formula & system & functional & remark & stable charge with the Fermi level at the VBM of monolayer MoS2 [e] & stable charge with the Fermi level at the CBM of monolayer MoS2 [e] \\
\hline
interstitial H near the interface of amorphous SiO2 on monolayer MoS2 & 0.4 Å into the monolayer MoS2 from interface 1, bonded to 1 O at charge +1, bonded to 1 S at charge -1 & HISS & one site in one model; shallow levels aren't counted; its depth differs with its charge & 1 & -1 \\